GaMnZr2Hf3Sb2 (Amm2) was studied in rev-vdW-DF2 (remark: doubtful: it includes the strain energy of another functional's geometry), where its energy of mixing ΔE_mix (reference states: Hf3Zr3GaSb2 and Hf3Mn3GaSb2, both in space group P-62m) equals 54.21 meV/atom.